DFT results

compound & space group & case & method & result & experimental value \\
\hline
CdCs$_2$HSb & P2$_1$/m & at the lattice parameters of Cs$_2$CdAsH & HSE12s & computed smallest direct gap 1.661 eV; median energy of the optical transitions 4.254 eV & - \\
B$_2$F$_8$Pb & P$\bar{3}$m1 & - & hybrid DFT (HSE06) & computed smallest direct gap 7.980 eV & - \\
Cl$_5$ScSn & Immm & - & hybrid DFT (HSE06) & computed smallest direct gap 3.876 eV & - \\
AsGa$_2$In$_2$P$_2$Sb & C2 & - & hybrid DFT (HSE06) & computed smallest direct gap 0.931 eV & - \\
Na2LiCa6N3Se3 & C2/m & - & DFT-LDA & computed smallest direct gap 0.778 eV & - \\
CH3Cl3Sn & Pnma & at 1 GPa & rSCAN & computed smallest direct gap 4.320 eV & - \\
Ga3AlP2As2 & Fmm2 & +0.5% biaxial strain in the (100) plane & hybrid DFT (HSE06) & computed smallest direct gap 2.094 eV; energy relative to the unstrained cell 0.483 meV/atom; mean in-plane stress, positive in tension 0.882 GPa & - \\
Ga8Te5Se3 & Pm & Pm order with 19% unlike pairs & HSE06+D3 & computed smallest direct gap 1.241 eV; energy relative to the Pm order with 36% unlike pairs 0.081 meV/atom & - \\
C8H18N2Te4 & C2/m & at 2 GPa & HSE06+D3(BJ) & computed smallest direct gap 1.010 eV; hole mass (harmonic mean over directions) 3.011 m_e & - \\
nitrogen dioxide (NO$_2$) & P$\bar{1}$ & - & RS-DDH & computed smallest direct gap 6.670 eV & - \\
Pt$_2$Se$_8$SnZr & P1 & -2% biaxial strain parallel to (001) & GW (G₀W₀@r²SCAN) & computed smallest direct gap 1.249 eV & - \\
calcium indate (CaIn$_2$O$_4$) & I4/mmm & - & hybrid DFT (HSE06) & computed smallest direct gap 2.228 eV & CaIn2O4 (Pnma): band gap 3.2 eV (powder, approximate, RuO2-loaded photocatalyst) \\
zinc-blende indium nitride & - & - & hybrid DFT (HSE06) & computed smallest direct gap 0.539 eV & band gap 0.61 eV (zincblende, direct) \\
Cd$_5$Hg$_2$Se$_2$Te$_5$ & R3m & - & hybrid DFT (HSE06) & computed smallest direct gap 0.361 eV & - \\
C$_7$H$_{10}$O$_5$ & P1 & pressure: 4 GPa & HSE06+D3(BJ) & computed smallest direct gap 6.598 eV & - \\
C$_4$H$_9$PO$_4$S & Pc & - & r²SCAN+rVV10 & computed smallest direct gap 4.399 eV & - \\